r2SCAN meta-GGA gives B migration by the interstitial mechanism in TiAl3 (I4/mmm) (at the highest saddle for diffusion within the (001) plane, B next to 4 Al and 2 Ti) a lower local-mode energy ħω_⊥ of boron transverse to the path (frozen host) of 60 meV and an upper local-mode energy ħω_⊥ of boron transverse to the path (frozen host) of 103 meV.
r2SCAN meta-GGA gives an In atom (bonded to 6 O; 3.87 Å from the defect) at an O vacancy (charge 0; the missing O was bonded to 1 In, 1 Ga and 1 Zn; nearest metals In at 1.1 Å, Zn at 1.8 Å, Ga at 2.9 Å, Zn at 3.1 Å and Zn at 3.3 Å) in amorphous In-Ga-Zn-O (In:Ga:Zn = 1:1:4) (remark: such values missed their lab check, which had only other elements; a learned potential made the glass) a ¹¹⁵In quadrupolar coupling constant C_Q of 138 MHz and an electric-field-gradient (EFG) asymmetry η of 0.85.